Simulation summary

substitutional Sb at the Al site 2.7 Å below the Al-terminated γ-TiAl(110) surface, indices of the four-atom cell
functional: rev-vdW-DF2
height of the antimony atom over the uppermost atoms of the pristine surface: -2.71 Å
shift of Sb from its lattice site: 0.03 Å
nearest-neighbor Sb–Al distance: 2.83 Å
nearest-neighbor Sb–Ti distance: 2.89 Å
Sb Bader charge: -1.52 e
maximum atomic displacement d_max in the host: 0.12 Å

Sb in place of one W atom 1.5 Å below the W(100) surface
functional: rev-vdW-DF2
height of the antimony atom over the uppermost atoms of the pristine surface: -0.73 Å
shift of Sb from its lattice site: 0.74 Å
nearest-neighbor Sb–W distance: 2.89 Å
Sb Bader charge: -0.30 e
maximum atomic displacement d_max in the host: 0.79 Å

stepped Mo(321) with one Mo atom at a depth of 4.0 Å replaced by Sb
functional: rev-vdW-DF2
height of the antimony atom over the uppermost atoms of the pristine surface: -4.00 Å
shift of Sb from its lattice site: 0.02 Å
nearest-neighbor Sb–Mo distance: 2.78 Å
Sb Bader charge: -0.33 e
maximum atomic displacement d_max in the host: 0.09 Å

Sb in place of one Co atom 4.3 Å below the Co/Si-terminated CoSi(100) surface
functional: rev-vdW-DF2
remark: metastable, as a structure with a displaced host atom lies over 1 eV lower
height of the antimony atom over the uppermost atoms of the pristine surface: -3.97 Å
shift of Sb from its lattice site: 0.40 Å
nearest-neighbor Sb–Co distance: 2.48 Å
nearest-neighbor Sb–Si distance: 2.52 Å
Sb Bader charge: 0.26 e
maximum atomic displacement d_max in the host: 1.19 Å

Sb in place of one N atom 4.3 Å below the TiN(100) surface
functional: rev-vdW-DF2
remark: run without spin, though it may be magnetic
height of the antimony atom over the uppermost atoms of the pristine surface: -4.20 Å
shift of Sb from its lattice site: 0.09 Å
nearest-neighbor Sb–Ti distance: 2.37 Å
Sb Bader charge: -0.67 e
maximum atomic displacement d_max in the host: 0.44 Å

single Sb-for-Mo substitution 0.6 Å under the terminating Si plane of Mo3Si(110), Sb relaxes off the site
functional: rev-vdW-DF2
height of the antimony atom over the uppermost atoms of the pristine surface: 0.95 Å
shift of Sb from its lattice site: 2.38 Å
nearest-neighbor Sb–Si distance: 2.68 Å
nearest-neighbor Sb–Mo distance: 2.91 Å
Sb Bader charge: 0.02 e
maximum atomic displacement d_max in the host: 0.09 Å

single antimony solute atom on a substitutional site 1.9 Å below the (100) surface of palladium
functional: rev-vdW-DF2
height of the antimony atom over the uppermost atoms of the pristine surface: -1.82 Å
shift of Sb from its lattice site: 0.11 Å
nearest-neighbor Sb–Pd distance: 2.75 Å
Sb Bader charge: 0.83 e
maximum atomic displacement d_max in the host: 0.09 Å